K3B2Nb3O12 (P-62m), neutral B vacancy (V_B), cell size N_atoms = 40 | PBE | mean outward shift of the defect site's first shell of neighbours 0.249 Å | largest shift of a host atom 0.434 Å
α-PbO, nanosheet, 2L | rev-vdW-DF2 | cleavage energy 0.3 J/m2
alpha-Fe | WC | net moment 2.2 μB/atom; vs experiment: saturation moment per atom = 2.2 μB (bcc, 0 K)
(010) ordered Ga0.5Al0.5P surface (Pmc21), 6.7-Å-thick slab | revPBE+D3(BJ) | electron affinity 3.6 eV
SnZnSe2 (R3m), nanosheet, 2L | PBE+D3(BJ) (remark: doubtful) | ionization energy 4.6 eV
In3GaO6 (R3), neutral In vacancy (site 1 of 3), 40-atom cell, from the pure elements | PBE+D3 (remark: doubtful: it includes the strain energy of another functional's geometry) | defect formation energy 8.5 eV
BaAlGe (P-6m2), Sn-on-Al substitution (Sn_Al), ε_biaxial = +2.25%, strain plane (0001) in the ordered-cell basis, doping level 1/8 | r2SCAN | density of states within about 0.4 eV of the Fermi level 0.480 states/eV per atom
TiTaAlC (P-3m1), Zn substituting for Al, 1 in 8 | r2SCAN+SOC (remark: doubtful: it includes the strain energy of another functional's geometry) | substitution energy 0.7 eV
NiPd, (110)-oriented film, ~8 Å slab cut parallel to {100} of the cubic parent structure, with Cu occupying the outermost Ni sites | PBE | work function 4.7 eV
TiNbSi4 (Amm2), Ge-on-Si substitution (Ge_Si) (site 4 of 4), with 5% germanium | PBE | density of states within about 0.4 eV of the Fermi level 0.399 states/eV per atom
(10-11) T2-MgAl2C2 surface, 7.9-Å-thick slab | PW91 (remark: doubtful: it includes the strain energy of another functional's geometry) | surface energy 1.5 J/m2
3R-MoS2 (R3m), sheet, 2 layers | PBE (remark: doubtful) | electron affinity 4.1 eV; vs experiment: MoS2 (P63/mmc): electron affinity = 4 eV
(110) WFe2Al surface (Fm-3m), 8.3-Å-thick slab | EAM (force field) (remark: not the ground state) | surface energy 1.8 J/m2
HfRe2 (P63/mmc), neutral Hf-on-Re antisite (site 2 of 2), 36-atom cell, Re-rich | PET-OMat-S (machine-learned potential) | defect formation energy 1.9 eV
Cs2FCl (P4/mbm) | PBEsol | calculated band gap 4.8 eV
(010) Si2N2O surface (Cmc21), 5.5-Å-thick slab | PBE0@PBE | calculated band gap 4.8 eV